DFT results

formula, space group, case, functional, remark, result
4H-silicon carbide, P63mc, "complex of a C-on-Si antisite and Mg incorporated on the Si sublattice, on the quasi-cubic site of Si and the quasi-cubic site of Si, net spin 1 μB at charge -1 and 0 μB at charge -2", hybrid DFT (HSE06), -, transition level above valence band (-1/-2) 1.52 eV; transition level below conduction band (-1/-2) 1.62 eV
BiSbTe3, P2/m, "Pt incorporated on the Sb sublattice, an ordered alloy", hybrid DFT (HSE06), "an unsure finite-size correction; spin-orbit coupling matters here, and is left out; less sure for a partly filled d or f shell; this method missed its lab check", transition level above valence band (+1/-1) 0.34 eV; transition level below conduction band (+1/-1) 0.29 eV
GaAlSb2, P-4m2, "interstitial F, an ordered alloy", hybrid DFT (HSE06), "a charge may not be stable; a lower state may be missing; spin-orbit coupling matters here, and is left out; this method missed its lab check", transition level above valence band (+1/-1) 0.09 eV; transition level below conduction band (+1/-1) 1.00 eV
amorphous HfO2 with one added In atom, -, mean over cells' lowest sites, r2SCAN+rVV10 on r2SCAN geometries, not checked against measurements; a learned potential made the glass; charge or spin leaves the guest in some cells, transition level above valence band (+1/0) 3.66 eV
InAlP2, P-4m2, interstitial Ar atom, r2SCAN with HSE06 band edges, the carriers may be the host's own; a lower state may be missing, transition level above valence band (+2/0) 0.56 eV; transition level below conduction band (+2/0) 1.70 eV
rhombohedral barium titanate, -, P incorporated on the O sublattice, hybrid DFT (HSE06), the host's gap is unsure; not checked against measurements, transition level above valence band (+5/+3) 2.64 eV; transition level below conduction band (+5/+3) 1.52 eV; transition level above valence band (+3/-1) 2.86 eV; transition level below conduction band (+3/-1) 1.30 eV
P on S's site in free-standing monolayer MoS2 (2H) under 2% biaxial compression, -, -, r2SCAN+rVV10, such values missed their lab check, transition level above valence band (0/-1) 0.50 eV; transition level below conduction band (0/-1) 1.52 eV; transition level relative to the vacuum level (0/-1) -5.60 eV
tetragonal magnesium fluoride, -, P incorporated on the Mg sublattice, DD-RSH-CAM, an unsure finite-size correction; a charge may not be stable; the host's gap may be too wide, transition level above valence band (-4/-5) 13.03 eV; transition level below conduction band (-4/-5) 1.18 eV